{"compound": "CuNiF₆", "space_group": "R-3", "system": "element: Ni", "method": "r2SCAN+U+V (U and V by linear response)", "largest moment of an atom by r2SCAN+U+V [μB]": 1.24}
{"compound": "Cu2AsS4", "space_group": "I-42m", "method": "r2SCAN+rVV10", "width of the hyperbolic range of photon energy [eV]": 0.00, "chroma C*": 13, "lightness L*": 52, "redness a*": 12, "yellowness b*": -6, "least plasma energy over polarisations [eV]": 2.44}